Calculated properties

With DFT-r2SCAN, we obtain for Ni$_{2}$Sc$_{6}$Ge (Immm, #71) a formation energy from the elements of -0.46 eV per atom.